First-principles data

| crystal | symmetry | method | remark | result | lab value |
|---|---|---|---|---|---|
| hexagonal Hf(0001)/α-CaF2(111) | - | r²SCAN+rVV10 | - | smallest cross-interface atomic separation 2.29 angstrom; interface dipole Δ 2.26 eV | - |
| Fe9Co6B2 | I41/amd | r2SCAN meta-GGA | - | largest site-resolved magnetic moment 3.10 μB; volume magnetization μ_0M 2.30 T; abs((N_↑ − N_↓)/(N_↑ + N_↓)) at E_F 13 %; energy of the lowest non-ferromagnetic order relative to the ferromagnetic state 6 meV per magnetic atom | - |
| hexagonal Hf(10-10) contact to orthorhombic MgSiN2(100) | - | r²SCAN+rVV10 with HSE06 band edges | this method failed a lab check: a barrier's change between two metals on one substrate | n-type SBH 2.76 eV; p-type SBH 2.83 eV | - |
| YMgIr(0001) slab | P-62m | r2SCAN meta-GGA | - | surface energy per unit area 1.40 J/m² | - |
| film of tetragonal SnO2(100) on tetragonal AuI(001) | - | r²SCAN+rVV10 with HSE06 band edges | - | valence band offset E_v(SnO2) − E_v(AuI) -3.52 eV; conduction band offset E_c(SnO2) − E_c(AuI) -2.77 eV | - |
| orthorhombic Ru4Si3(001)/cubic ThO2(111) | - | r²SCAN+rVV10 | this method failed a lab check: work of separation | ideal work of separation (W_sep) 1.13 J/m² | - |
| orthorhombic PdSe2(001)/3R-CuCrO2(1-102) | - | r²SCAN+rVV10 | - | ideal work of separation (W_sep) 0.724 J/m²; smallest cross-interface atomic separation 2.64 angstrom; interface dipole Δ 0.176 eV | - |
| face-centered cubic Au(110) contact to hexagonal CdS(10-10) | - | r²SCAN+rVV10 with HSE06 band edges | this method failed a lab check: a barrier's change between two metals on one substrate | n-type SBH 0.482 eV; p-type SBH 1.71 eV | Au on CdS: Schottky barrier for electrons 0.78 eV (300 K, vacuum cleaved, photoresponse) |
| MgHf3N | Pm-3m | r2SCAN meta-GGA | - | shear modulus 67 GPa; Young's modulus 174 GPa | - |
| Os(0001)/δ-MoN-structured MoN(10−10) stack | - | r²SCAN+rVV10 | - | separation work 3.62 J/m²; work of adhesion W_ad (at most 2γ_metal) 3.62 J/m²; Young's contact angle 90.3 °; equilibrium interface separation d_eq 1.88 angstrom | - |
| β-(InxGa1−x)2O3 (x = 0.125)/β-AlGaO3 heterojunction, coherently strained to (001)-oriented β-Al0.25Ga1.75O3 | - | a dielectric-dependent hybrid+SOC | - | conduction band offset E_c(β-AlGaO3) − E_c(β-In0.25Ga1.75O3) 1.13 eV; computed band gap of β-In0.25Ga1.75O3 4.90 eV; computed band gap of β-AlGaO3 6.11 eV | - |
| Hf3Ti3Ge2B | P-62m | r2SCAN meta-GGA | - | bulk modulus K 152 GPa | - |
| Fm-3m Ir(100) on Pm-3m YAg(100) | - | r²SCAN+rVV10 | - | ideal work of separation (W_sep) 4.92 J/m²; smallest cross-interface atomic separation 2.53 angstrom; ΔΦ (Ir relative to YAg) 2.37 eV | - |
| tetragonal MgF2(110)/rhombohedral In6WO12(12-3-1) | - | r²SCAN+rVV10 | - | ideal work of separation (W_sep) 0.934 J/m²; smallest cross-interface atomic separation 1.97 angstrom; interface dipole Δ 0.304 eV | - |
| monolayer HfSe2 on MoSi2(110) | - | r²SCAN+rVV10 with HSE06 band edges | this method failed a lab check: a barrier's change between two contacts, against spectra | n-type SBH 0.221 eV; p-type SBH 0.915 eV | - |
| IrO2(110)–monolayer MoSSe (S side down) interface | - | r²SCAN+rVV10 | - | work per unit area to rigidly separate the interface 0.449 J/m²; interfacial separation d_int 2.29 angstrom; contact work function 6.06 eV; vacuum-level shift ΔE_vac upon sheet adsorption -1.20 eV | - |
| Bi(0001)/rhombohedral trifluoride-structured AlF3(11−20) stack | - | r²SCAN+rVV10 | this method failed a lab check: a work of adhesion's change between two substrates | separation work 0.230 J/m²; work of adhesion W_ad (at most 2γ_metal) 0.229 J/m²; Young's contact angle 105 ° | - |
| P-3m1 Pr2O2Se(01-11) on F-43m CdTe(110) | - | r²SCAN+rVV10 | - | ideal work of separation (W_sep) 0.319 J/m²; smallest cross-interface atomic separation 2.30 angstrom; interface dipole Δ -0.711 eV | - |
| TeO2 on ZrNBr | - | HSE06 with r²SCAN's spin-orbit shift | - | computed band gap of ZrNBr 2.58 eV; computed band gap of TeO2 3.67 eV | - |
| InAs1−xPx (x = 0.6875)/InxAl1−xP (x = 0.6875) heterojunction, coherently strained to (001)-oriented In0.6875Al0.3125P | - | HSE06+SOC | - | conduction band offset E_c(In0.6875Al0.3125P) − E_c(InAs0.3125P0.6875) 0.590 eV; valence band offset E_v(InAs0.3125P0.6875) − E_v(In0.6875Al0.3125P) 0.469 eV; computed band gap of InAs0.3125P0.6875 1.04 eV; computed band gap of In0.6875Al0.3125P 2.10 eV | - |
| I-42d ZnSnP2(110) on F-43m ZnSe(110) | - | r²SCAN+rVV10 | - | ideal work of separation (W_sep) 1.44 J/m²; smallest cross-interface atomic separation 2.31 angstrom; interface dipole Δ -0.0199 eV | - |
| hexagonal Mg(0001)/monoclinic Co2Al9(101) | - | r²SCAN+rVV10 | - | smallest cross-interface atomic separation 2.48 angstrom; ΔΦ (Mg relative to Co2Al9) -0.348 eV | - |
| film of cubic ZnS(111)A on rhombohedral YOF(0001) | - | r²SCAN+rVV10 with HSE06 band edges | - | valence band offset E_v(ZnS) − E_v(YOF) 2.12 eV; conduction band offset E_c(ZnS) − E_c(YOF) -1.13 eV | - |
| monolayer MgAl2S4 stacked on monolayer SnS2 | - | r²SCAN+rVV10 with HSE06 band edges | - | conduction band offset E_c(MgAl2S4) − E_c(SnS2) 2.00 eV | - |